First-principles data

* NiAs-type palladium monotelluride, +1.2% biaxial strain in the (10-10) plane: r2SCAN meta-GGA (remark: without LO-TO splitting) highest zone-center phonon 156 cm⁻¹
* TaCoGe (space group P4/nmm), -0.75% uniaxial strain along [001]: DFT (PBEsol) volume 14 Å³ per atom
* K2 Li2 Se4 Ti1 (space group C222, orthorhombic), +0.75% shear strain between [100] and [001]: AM05 theoretical band gap 1.8 eV
* Pb3SnSe4 (space group C2/m): WC (remark: doubtful: the gap is so narrow that the bands may be crossed or inverted) theoretical smallest direct gap 0.018 eV
* Ag3 La2 Pt4 Zn1 (space group C222, orthorhombic): r2SCAN+D3(BJ) formation energy -0.7 eV per atom
* Hg2 Mg1 S6 Zn3 (space group P3m1, trigonal): GW (G₀W₀@HSE06) theoretical band gap 2.2 eV
* Cs4AuI2Cl (space group P2/m): r2SCAN meta-GGA mean distance from Cs to its 6 nearest neighbours 3.732 Å
* tungsten(V) oxytribromide (space group C2/m, monoclinic), +2% uniaxial strain along [100]: r2SCAN+rVV10 (remark: without LO-TO splitting) highest zone-center phonon 535 cm⁻¹
* In2Al2As3Sb (space group R3m), +2% uniaxial strain along [1-100]: PET-OMat-S (machine-learned potential) volume 28 Å³ per atom
* C1 N1 Si2 Zr4 (space group P3̄m1, trigonal): PET-MAD-S 1.6 (machine-learned potential) lowest optical phonon at the zone centre (negative if imaginary) 85.32 cm⁻¹
* B5N2P2As (space group I-4m2), at 7.5 GPa: BEEF-vdW (remark: without LO-TO splitting) highest zone-center phonon 946 cm⁻¹
* ordered PdAl₀.₅In₁.₅ (space group Pn3̄m, cubic): TPSS density of states within about 0.4 eV of the Fermi level 0.396 states/eV per atom
* magnesium monoxide (space group P3m1, trigonal), +3.6% shear strain between [1-100] and [11-20]: r2SCAN meta-GGA lowest optical phonon at the zone centre (negative if imaginary) 83.57 cm⁻¹, mean electronic relative permittivity 2.833, long-wavelength refractive index (mean over directions) 1.683; vs measured: unstrained MgO (Fm-3m): refractive index 1.736 (mean index); unstrained MgO (phase not stated): electronic permittivity 2.95 (optical frequencies)
* Ag5 Cu1 (space group P4/mmm, tetragonal): HSE06 hybrid DFT (remark: doubtful: it includes the strain energy of another functional's geometry) formation energy 0.0 eV per atom
* ordered Ga₀.₂₅Al₀.₇₅As₀.₇₅Sb₀.₂₅ (space group Pmm2, orthorhombic): MS1 (remark: doubtful: the cell isn't fully relaxed) hole mass (harmonic mean over directions) 0.219 m_e
* As1 Pd5 Sn1 (space group P4/mmm, tetragonal): rVV10 volume 17 Å³ per atom
* NaFeO3 (space group R-3): DFT-LDA theoretical smallest direct gap 0.848 eV
* Mg1 Zr3 (space group Cmcm, orthorhombic): PET-MAD-S 1.6 (machine-learned potential) formation energy 0.1 eV per atom
* YMnIr2Al (space group I-4m2): r2SCAN meta-GGA (remark: not the ground state) density of states within about 0.2 eV of the Fermi level 0.523 states/eV per atom, spin polarisation near the Fermi level -11.38 %, largest spin moment on one atom 3.693 μB
* Cu1 Hf1 In1 Se3 (space group Cmcm, orthorhombic): DFT (PBEsol) volume 22 Å³ per atom
* Hf1 Pd2 Sn1 (space group Fm3̄m, cubic), on the lattice of LiPd2Sn: DFT (PBEsol) (remark: without LO-TO splitting) highest zone-center phonon 193 cm⁻¹
* ordered Cd₀.₅Zn₀.₅Te (space group I4̄2d, tetragonal): rev-vdW-DF2 (remark: doubtful: it includes the strain energy of another functional's geometry) formation energy -0.4 eV per atom
* FePdNi4 (space group F-43m): HSE06 hybrid DFT formation energy 0.0 eV per atom
* PdNiCuGa (space group I-4m2): DFT (PBEsol) elastic constant C13 165.4 GPa, elastic constant C33 228.8 GPa, elastic constant C44 91.28 GPa, Drude plasma energy (mean over directions) 6.539 eV, Drude plasma energy (in the basal plane) 5.572 eV, Drude plasma energy (along c) 8.136 eV
* ZrNiZnAl (space group P-3m1): DFT (PBEsol) phonon-limited resistivity at 300 K 56 μΩ cm
* hexagonal cadmium monosulfide, -2% uniaxial strain along [0001]: DFT (PBEsol) (remark: doubtful) static dielectric constant 10; vs measured: unstrained CdS (P63mc): static permittivity 9.02 (300 K, for shear acoustic mode)
* Hf3SSe5 (space group P3m1): r2SCAN+D3(BJ) hole mass (harmonic mean over directions) 0.285 m_e
* Y2Sc3AgSe8 (space group R3m): r2SCAN meta-GGA electron effective mass 0.62 electron masses
* VPtGa (space group P63/mmc): HSE06 hybrid DFT (remark: not the ground state; doubtful) bulk modulus 197 GPa
* CuGaSe2 (space group Pm), at 0.5 GPa: rVV10 theoretical band gap 0.2 eV; vs measured: CuGaSe2 (phase not stated) at ambient pressure: band gap 1.73 eV (single crystal, 4.2 K, free exciton energy plus binding energy, photoluminescence)
* SnZr3CGe3 (space group P3m1): HSE06 hybrid DFT (remark: without LO-TO splitting) highest zone-center phonon 668 cm⁻¹
* Ba1 Cl4 Cs2 (space group I4/mmm, tetragonal): PBE0 theoretical band gap 6.6 eV